DFT (LDA) run on Mg2Nb2Sc [I4/mmm], on the lattice of Mg2Hf2Sc finished: calculated Eg = 0.0 eV
DFT-PBEsol run on RePd5 [Cmmm], -2.4% biaxial strain in the (001) plane finished: calculated Eg = 0.0 eV
hybrid DFT (HSE06) run on Ag₂Te₃ [Fdd2] finished: calculated Eg = 0.5 eV
MS0 run on Mg₃Se₂Te [Immm] finished: calculated Eg = 1.3 eV
hybrid DFT (HSE06) run on GaP₂Zr₆ [P6̄2m], (0001)-plane biaxial strain: +3%, cell clamped out of plane finished: calculated Eg = 0.0 eV
DFT (LDA) run on BaPPt₂ [I4₁/amd], (110)-plane biaxial strain: +4.5%, cell clamped out of plane finished: calculated Eg = 0.0 eV
MS1 run on As₂In₅NSb₂ [R3m] finished: calculated Eg = 0.0 eV
LAK run on Heusler Co₂FeGe finished: calculated Eg = 0.0 eV
DFT (r2SCAN) run on Ir₃Ta [Pmmn] finished: calculated Eg = 0.0 eV
MS0 run on GeIn₄STe₆ [P3̄m1], (0001) biaxial strain, ε = -1% finished: calculated Eg = 0.0 eV
hybrid DFT (HSE06) run on Cs₂FeO₆Se₂ [R3̄m] finished: calculated Eg = 3.6 eV
DD-r2SCANH run on RbBaCl3 [R-3] finished: calculated Eg = 8.7 eV
DFT-PBEsol run on InVO4 [Cmcm], +1% biaxial strain in the (001) plane finished: calculated Eg = 3.1 eV
DFT-PBEsol run on PbBi2HfO6 [R3] finished: calculated Eg = 2.2 eV
DFT-PBEsol run on CaSn2Te3 [P-3m1], +1% biaxial strain in the (0001) plane finished: calculated Eg = 0.5 eV
hybrid DFT (HSE06) run on Br₃CrH₄N [P6₃] finished: calculated Eg = 0.0 eV
hybrid DFT (HSE06) run on AlN₄ScY₂ [C2/m], +1% uniaxial strain parallel to [010] finished: calculated Eg = 1.3 eV
HISS run on bcc Ar, at p = 4 GPa finished: calculated Eg = 11.8 eV; vs experiment: Ar (solid, Fm-3m) at ambient pressure: band gap 14.16 eV
HSEsol+SOC run on N₄Ti₃ [Pnma] finished: calculated Eg = 0.9 eV; vs experiment: N4Ti3 (phase not stated): optical gap 0.93 eV
hybrid DFT (HSE06) run on HfMgOSc₂ [P4/mmm] finished: calculated Eg = 0.0 eV
hybrid DFT (HSE06) run on B₂F₂O₃Pb [P31m] finished: calculated Eg = 6.8 eV
DD-PBE0 run on Cs2TlAlCl6 [Fm-3m] finished: calculated Eg = 6.0 eV
hybrid DFT (HSE06) run on Cl₃CoCuI [P1] (remark: doubtful) finished: calculated Eg = 1.0 eV
GW (G0W0@HSE06) run on AlN₆Sc₄Y [P3m1] finished: calculated Eg = 1.2 eV
evGW@r2SCAN run on stannite Cu₂HgSiTe₄ [I4̄2m], at p = 2 GPa finished: calculated Eg = 0.6 eV
DFT (LDA) run on Ga₂O₆PtSr [R3̄] finished: calculated Eg = 2.7 eV
hybrid DFT (HSE06) run on Ca₄CdSn₂ [R3̄m], at p = 8 GPa finished: calculated Eg = 0.0 eV
SG4 run on AlAu₆In [P4/mmm], constrained to the Pt₆InAl lattice finished: calculated Eg = 0.0 eV
vdW-DF-C09 run on Ag₄MoTe₄ [I4̄2m] finished: calculated Eg = 0.0 eV
DFT-PBEsol run on Br₆Tl₂W [Fm3̄m], (111) biaxial strain, ε = -1% finished: calculated Eg = 0.0 eV
hybrid DFT (HSE06) run on Al₅CuRh₄ [P4/mmm], (001) biaxial strain, ε = -1.2% finished: calculated Eg = 0.0 eV
vdW-DF-cx run on BaCrO₆P [P312] finished: calculated Eg = 0.2 eV